First-principles data

Crystal  Space group  Case  Theory  Remark  Result
TiN  Fm-3m  P migration by the interstitial mechanism, at rest P takes a site of N and pushes that atom out  RPBE + harmonic transition-state theory on rescaled r2SCAN geometries and vibrations  not checked against measurements; the small cell strains the interstitial, raising its energy; the small cell strains the saddle, raising its energy; a lower path may have been missed; most of the impurity would be trapped at vacancies, so a measured diffusivity would be lower  log₁₀[D(100 °C)/(m² s⁻¹)] -29.1; log₁₀[D(400 °C)/(m² s⁻¹)] -19.1; log₁₀[D(800 °C)/(m² s⁻¹)] -14.5; apparent activation energy of the diffusion coefficient at 400 °C 1.66 eV; log10 D0 (D0 in m²/s, T = 400 °C) -6.7
β-Si3N4(0001) with 6.0 NH2 and 6.0 NH per nm²  -  reaction Ga-N-H* + SiH2I2 → Ga-N-SiH2I* + HI (next cycle's ligand exchange; following N-H* + GaMe3 → N-GaMe2* + CH4 and then N-GaMe2* + NH3 → N-GaMe(NH2)* + CH4 and then N-GaMe(NH2)* + NH3 → N-Ga(NH2)2* + CH4; the grafted Ga is bonded to one N and one NH2 of the surface), 1.50 nm² cell  HSE06-D3(BJ)//r2SCAN+rVV10  r2SCAN+rVV10 missed its lab check on barriers; a higher saddle may lie on the way  activation energy Ea measured from the adsorbed state 1.58 eV; transition-state energy relative to the separated reactants -0.33 eV; reverse activation energy from an intermediate 1.53 eV; overall activation energy (maximum energy increase from any state to any later state, including desorption) 1.71 eV
wurtzite GaN with Be on 4.17% of the cation sites and Ge on 4.17% of the cation sites  -  stress-free, one quasi-random Ga44Be2Ge2N48 cell  LDA  not checked against measurements  squared thickness-mode coupling factor k_t² 1.5 %
O2 Si1  P4_2/mnm, #136  rutile-type, [100] uniaxial tension, all other stress components relaxed  RPBE  past the first instability in r2SCAN  true axial stress σt under 12.5% tensile strain 23.4 GPa; true axial stress σt under 15% tensile strain 24.5 GPa; true axial stress σt under 17.5% tensile strain 24.8 GPa; true axial stress σt under 20% tensile strain 24.2 GPa
amorphous Al2O3 film on amorphous InGaZnO4  -  interstitial O (charge 0; 5.3 Å into the amorphous InGaZnO4 from the interface; nearest its centre are O at 0.0 Å, O at 1.4 Å and Ga at 1.9 Å) in a stack  PBEsol on HSE06 geometries  atoms' shifts narrowly missed their lab check; one small model of the interface; includes a wider rearrangement of the stack  initial-state Zn 2p binding energy shift due to the defect, for a single atom 2.8 Å from the defect centre -0.20 eV; initial-state Zn 2p binding energy shift due to the defect, for a single atom 2.9 Å from the defect centre 0.03 eV; initial-state Zn 2p binding energy shift due to the defect, for a single atom 3.0 Å from the defect centre -0.24 eV; initial-state O 1s binding energy shift due to the defect, for a single atom 3.0 Å from the defect centre 0.03 eV; initial-state O 1s binding energy shift due to the defect, for a single atom 3.1 Å from the defect centre -0.29 eV; initial-state contribution to the defect-induced O 1s binding-energy shift ΔEB of an individual atom 3.2 Å from the defect center (algebraically lower of 2 distinct shifts at that distance) 0.00 eV
reaction H2* → 2 H* on Ni/Si-terminated NiSi(111) precovered with 1.9 (EtCp) per nm²  -  surface cell area 1.54 nm²  rev-vdW-DF2  this method missed its lab check on clean surfaces' barriers; any barrier to entering the layer is left out  ETS − E(gas-phase reactant) 0.19 eV
baddeleyite-type HfO2  -  defect pair of a N interstitial defect and a Ti substitutional on Hf, μ_tot(q = +3) = 0 μB, μ_tot(q = +2) = 1 μB, q = +3 in a metastable atomic configuration  DD-r2SCAN  such values missed their lab check  photoluminescence linewidth at 0 K for recombination of a conduction-band electron with the defect in charge state +3 0.63 eV
pristine In0.5Ga0.5As (110) facet  -  Ga atom (in C2H6Ga; bonded to 2 C, and to As of the surface) of reacted GaMe3 (split into C2H6Ga (on As) and CH3 (on Ga)), adsorbate coverage of 0.69 per nm²  r2SCAN ΔSCF on r2SCAN+rVV10 geometries  not checked against measurements; the alloy is an ordered stand-in; other products may be lower  Ga 2p3/2 CLS (ref. Ga bound to 3 C in GaMe3 gas) -0.87 eV; initial-state part of the Ga 2p3/2 shift relative to Ga bonded to 3 C in gaseous GaMe3 1.41 eV; screening part of the Ga 2p3/2 shift with respect to Ga bonded to 3 C in gaseous trimethylgallium -2.28 eV
TaN(001)/a-SiO2/TaN(001) stack with 4.0 excess O nm⁻² and an interstitial F  -  N = 8.0×10¹³ cm⁻², 1.7 Å from the electrode's outermost plane at interface 1  r²SCAN  one site in one model  Bader electrons gained by the electrode from the defect -0.51; shortest bond length of the F atom, to Ta 1.910 Å; Bader charge of the F atom -0.71 e
elementary step Mo(CH2CHCHCH2)3* → Mo(CH2CHCHCH2)2(CH2CHCCH2)* + H* on NH-covered Mo(110) with 9.1 preadsorbed NH per nm²  -  surface cell area 1.75 nm²  harmonic transition-state theory on RPBE//rev-vdW-DF2  the layer has a lower arrangement that the search missed; any barrier to entering the layer is left out; may be too fast, as any rise to the separated fragments isn't counted  log10 γ (reaction probability per gas-phase collision with the surface, no blocking by the layer, 300 °C) -15.5
amorphous In-Ga-Zn oxide (In:Ga:Zn = 3:1:1)  -  O atom (bonded to 3 In and 1 Zn; 2.95 Å from the defect) at an O vacancy (charge +2; the missing O was bonded to 2 In and 1 Ga; nearest metals Ga at 1.7 Å, In at 2.1 Å, In at 2.3 Å, In at 3.2 Å and Ga at 3.3 Å)  r²SCAN  not checked against measurements; a learned potential made the glass; without the cell's charged background, about 0.2 eV higher per unit of positive charge; with the core hole its sign may differ  O 1s binding energy shift in the initial-state approximation, relative to the O mean in the pristine film 0.51 eV; initial-state O 1s core-level binding energy shift relative to the same atom in the defect-free structure 0.12 eV
Dy2O3  Ia-3  Pt on Dy's site, on the 24d site with 6 O neighbours at a mean 2.28 Å, with the pure elements as reservoirs  HSE06  a hybrid suits this metal reservoir poorly; the guest's 4f shell is frozen; not checked against measurements  defect formation energy of the -3 charge state for EF at the valence band edge 19.88 eV
C on N's site with added H near the interface of Al2O3 on GaN(0001)  -  at a depth of 4.1 Å in GaN, measured from interface 1 between its Ga face (0001) and Al2O3  HISS  one site in one model; the same calculation in HSE06 missed its lab check  ε(+1/0) − E_VBM, GaN 0.24 eV
C1 Mo2  Pbcn, #60  interstitial F diffusion, highest-lying saddle-point configuration for fluorine migration in the [001] direction, with 5 Mo and 2 C beside the migrating atom  r²SCAN  -  Bader charge on F -0.83 e; F Bader volume 8.3 Å³
amorphous Al2O3 with 7.2 F per nm²  -  C atom (bonded to H, O and 2 C) of intact adsorbed AlMe2(OiPr), coverage 0.90 per nm²  PBEsol ΔSCF on r2SCAN+rVV10 geometries  its lab check passed, but had no case like this; one small patch, and a learned potential made the glass; the surface is metastable, as it has a lower form; a bond of the surface opens  binding energy Eb of the carbon 1s level with respect to the vacuum level of the surface without adsorbates (calibrated to one measured line) 292.70 eV
Ru(10-10) with 9.8 O/nm² on the terrace  -  etch step *RuO + *O → RuO2(g) (the Ru is an adatom, and takes O from the terrace), 0.92 nm² surface cell  r2SCAN+rVV10  not checked against measurements; another form of the site takes a further ligand with no barrier; r2SCAN+rVV10's magnetism here may be an artefact  activation energy Ea 0.29 eV; reverse barrier from the adsorbed products 0.28 eV
rutile GeO2  P42/mnm  Y on Ge's site, charge 0, spin 1/2, about Cs symmetry, nucleus: Ge with 6 O at 1.83 to 1.96 Å, 1.96 Å from the atom with the most spin  HSE06  -  ⁷³Ge quadrupolar coupling constant 17.5 MHz; asymmetry of the EFG tensor 0.80; spin density integrated over the atom's Voronoi cell -0.008 electrons; s-orbital spin population in the atom's PAW sphere -0.002 electrons; net p-electron spin within the atom's projector augmented-wave sphere -0.007 electrons; d-projected spin magnetization within the atom's PAW sphere -0.002 electrons
reaction Ir(C2H4)2(acac)(g) + 7 O3(g) → Ir(s) + 9 CO(g) + 15/2 H2(g) + 7 O2(g)  -  acac: acetylacetonate  r2SCAN+rVV10//rev-vdW-DF2  this method missed its lab check, putting depositions too far uphill  electronic energy of reaction -14.01 eV; reaction free energy ΔG(T = 200 °C, pi = 1 bar for each gas) -26.39 eV; reaction free energy ΔG(T = 300 °C, pi = 1 bar for each gas) -28.58 eV; reaction free energy ΔG(T = 400 °C, pi = 1 bar for each gas) -30.77 eV
a shorted capacitor of polar (Pca21) Hf0.5Zr0.5O2 (001) between Mo(110) electrodes  -  8 cation planes thick, ordered alloy, bcc Mo strained to fit the film, abrupt single-domain model, polarization counted from cubic fluorite, polarized from bottom to top, with one added O atom between cation planes 5 and 6 from the bottom, one per 79 Å², neutral cell, planes counted from the interface that the polarization points away from  r2SCAN+rVV10  not checked against measurements; the added atom left the layer that it was put in; the defect may be spread over several sites  out-of-plane polar offset Δz(cation–anion) at cation plane 2 0.32 Å; out-of-plane polar offset Δz(cation–anion) at cation plane 3 0.33 Å; out-of-plane polar offset Δz(cation–anion) at cation plane 4 0.34 Å; out-of-plane polar offset Δz(cation–anion) at cation plane 5 0.35 Å; out-of-plane polar offset Δz(cation–anion) at cation plane 6 0.35 Å; out-of-plane polar offset Δz(cation–anion) at cation plane 7 0.27 Å
diffusion of the substitutional Cl–Ir-vacancy pair along the Σ3 (111)[1-10] STGB of CsCl-type IrAl  -  -  PBEsol  not checked against measurements  point-defect segregation energy from bulk IrAl (negative if exothermic) -2.56 eV
bare hexagonal La2O3(0001)  -  ordered monolayer of the amine C10H6F17N (R-NH2 → RNH2*, R = 1H,1H,2H,2H-perfluorodecyl), 2.49 molecules per nm², 1 per cell  rev-vdW-DF2  -  no. of gauche bonds in tails 1 per cell; average number of bonds to the surface 2 per molecule; d(N_mol–La_surf) 2.76 Å; d(F_mol–La_surf) 3.14 Å
polar Pca2₁ HfO2 containing Y on 12.5% of cation sites together with compensating O-site vacancies on 3.12% of O sites  -  (111) film with εxx = εyy = -2% in the film plane, one quasirandom Hf28Y4O62 supercell, monodomain, index 1 for the long axis, index 3 for the polarization direction relative to fluorite  r2SCAN+rVV10  not checked against measurements  out-of-plane d33,f of a substrate-clamped film -2.13 pm/V
Pt1 Si1  Pnma, #62  isolated 1.68 nm thick (100) slab, 24 atomic layers, Si termination top and bottom, bulk-truncated d12(Si–Pt) = 0.96 Å  RPBE on rescaled r2SCAN geometries  this method missed its lab check on elements' work functions  work function Φ 4.87 eV
decomposition of surface-bound CH2N to surface-bound CH2 and nitrogen adatom on Pt(111)  -  -  optB88-vdW//rev-vdW-DF2  the same calculation in rev-vdW-DF2 missed its lab check  activation energy from the adsorbed reactant 1.76 eV
Zr(NMe2)4 adsorbed on bare GaN(10-10)  -  0.55 intact molecules per nm²  r2SCAN+rVV10  not checked against measurements; partly dissociated, with a bond stretched by over 18%  E_slab+ads − E_slab − E_ads,free -4.94 eV
Nb1 P1  I4_1md, #109  isolated 0.67 nm thick (100) slab, 4 layers of atoms, upper face decorated with ordered nitrogen adatoms at an areal density of 2.6 nm⁻²  PBEsol + non-self-consistent spin-orbit coupling on rescaled r2SCAN geometries  functionals differ widely on its moments  density of states at the Fermi energy per conductor atom 0.762 states/(eV atom)
adsorbed SiH2I on Si-terminated NiSi2(111) carrying 15.6 pre-adsorbed Ni per nm²  -  surface cell area 1.15 nm²  rev-vdW-DF2  this method missed its lab check on clean surfaces  E_form (ref. SiH4(g), HI(g), H2(g)) -2.93 eV; adsorption energy relative to that on the clean surface (positive = destabilized) -1.37 eV
B1 N1  F-43m, #216  defect pair of a H interstitial defect and a B vacancy defect, charge -1, C1 but nearly C3v symmetry, atom: the defect's H, with 1 N as neighbours  r²SCAN  -  on-site force constant along the stiffest axis (all other atoms fixed) 32.2 eV/Å²; on-site force constant along the intermediate principal axis (all other atoms fixed) 6.03 eV/Å²; minimum principal value of the onsite force-constant tensor Φii (all other atoms clamped) 3.83 eV/Å²; ΔZPE (H − D, harmonic approximation) 92 meV
low-density amorphous InGaZnO4 (5.53 g/cm³)  -  Zn atom (bonded to 5 O; 2.73 Å from the defect) at two interstitial H from a split H2 (charge 0; as one H on metal and a hydroxyl; the metals nearest to either H are Zn at 1.6 Å, Ga at 2.4 Å, Zn at 2.5 Å, Ga at 2.6 Å and Zn at 2.7 Å)  HSE06 on r2SCAN geometries  such values missed their lab check; a learned potential made the glass  ⁶⁷Zn quadrupolar coupling constant C_Q -23.2 MHz
Ni(CH2CHCH2)2 adsorbed on Ni-terminated δ-Ni2Si(100) (axes b < a < c) precovered with 7.6 H per nm²  -  1.05 nm² cell  optB88-vdW//rev-vdW-DF2  the same calculation in rev-vdW-DF2 missed its lab check on clean surfaces  chemisorption or physisorption energy (negative if bound) -2.44 eV
the reaction SiH2I2* → SiHI2* + H* on Si-terminated NbSi2(10-12) precovered with 7.8 CH3 per nm²  -  1.53 nm² cell  rev-vdW-DF2  the surface itself rearranges; the layer rearranges into a higher form than its reference, and a lower one may exist; may include a further rebuilding of the surface  breaking Si-H bond distance at the TS 1.93 Å; transition-state imaginary-mode wavenumber with immobile slab atoms, sign dropped 208 cm⁻¹; net Bader charge on the adsorbate in the activated complex -0.76 e; ZPVE correction to the forward barrier height -0.11 eV
bare Rh(111)  -  Cl atom (bonded to 3 Rh of the surface; one of 2 alike) of reacted WOCl4 (split into Cl2OW (on Rh) and 2 × Cl (on Rh)), coverage 1.01 per nm²  r2SCAN ΔSCF on r2SCAN+rVV10 geometries  its lab check passed, but had no case like this; other products may be lower  EB(Cl 2p3/2) (EF = 0, calibrated to one experimental line) 198.56 eV